{"compound": "bare W(110)", "system": "HfCl4 adsorbed on a full inhibitor layer of phenol (bound by phenol → C6H5O* + ½ H2; 2.7 per nm²), 1.48 nm² cell, gas at 10 Pa", "method": "transition-state theory on optB88-vdW//r2SCAN+rVV10", "remark": "not checked against measurements; with estimated vibrations", "log10 of the equilibrium fractional coverage of the molecular (non-dissociated) precursor state at 250 °C, ignoring its reactions": -5.9}
{"compound": "bare TiN(100) slab", "system": "Mo(CO)6 adsorbed on a full inhibitor layer of (dimethylamino)dimethyl(octyl)silane (bound by SiMe2(nOct)(NMe2) → SiC12H28N* + ½ H2; 1.1 per nm²), 1.78 nm² surface unit cell, gas-phase pressure of 10 Pa", "method": "transition-state theory on rev-vdW-DF2//r2SCAN+rVV10", "remark": "not checked against measurements; with estimated vibrations", "log10 of the equilibrium fractional coverage of the molecular (non-dissociated) precursor state at 250 °C, ignoring its reactions": -7.8}
{"compound": "clean ruthenium (0001) surface", "system": "H2O adsorbed on a full inhibitor layer of isopropanol (bound by iPrOH → C3H7O* + ½ H2; 3.8 per nm²), 1.57 nm² surface unit cell, gas-phase pressure of 10 Pa", "method": "transition-state theory on rev-vdW-DF2//r2SCAN+rVV10", "remark": "r2SCAN+rVV10 missed its lab check on layers' densities and losses; includes a rearrangement of the surface", "log10 of the equilibrium fractional coverage of the molecular (non-dissociated) precursor state at 250 °C, ignoring its reactions": -7.9}
{"compound": "clean copper (111) surface", "system": "tricarbonyl(trimethylenemethane)ruthenium adsorbed on a full inhibitor layer of 2,2,6,6-tetramethyl-3,5-heptanedione (enol) (bound by Hthd → C11H19O2* + ½ H2; 1.3 per nm²), less one molecule per cell,, 1.48 nm² surface unit cell, gas-phase pressure of 10 Pa", "method": "transition-state theory on optB88-vdW//r2SCAN+rVV10", "remark": "not checked against measurements; the inhibitors move aside, over an unknown barrier; with estimated vibrations", "log10 of the equilibrium fractional coverage of the molecular (non-dissociated) precursor state at 250 °C, ignoring its reactions": -6.7}
{"compound": "hydroxylated (-111) surface of monoclinic HfO2 with terminal and bridging OH coverages of 2.3 and 2.3 nm⁻², respectively", "system": "tricarbonyl(trimethylenemethane)ruthenium adsorbed on a full inhibitor layer of (dimethylamino)trimethylsilane (bound by SiMe3(NMe2) + H* → SiC3H9* + C2H7N; 3.1 per nm²), less one molecule per cell,, 1.31 nm² surface unit cell, gas-phase pressure of 10 Pa", "method": "transition-state theory on ωB97M-V//r2SCAN+rVV10", "remark": "not checked against measurements; the reference layer relaxed to a lower form; with estimated vibrations", "log10 of the equilibrium fractional coverage of the molecular (non-dissociated) precursor state at 250 °C, ignoring its reactions": -8.7}
{"compound": "non-crystalline SiO2 with 4.1 surface OH groups per square nanometer", "system": "(cyclopentadienyl)tris(dimethylamido)hafnium adsorbed on a full inhibitor layer of CF3COOH (bound by CF3COOH + OH* → C2O2F3* + H2O; 3.4 per nm²), less one molecule per cell,, 1.45 nm² surface unit cell, gas-phase pressure of 10 Pa", "method": "transition-state theory on r2SCAN+rVV10", "remark": "not checked against measurements; one patch of a glass that a learned potential made; the slab has a lower form; with estimated vibrations", "log10 of the equilibrium fractional coverage of the molecular (non-dissociated) precursor state at 250 °C, ignoring its reactions": -8.4}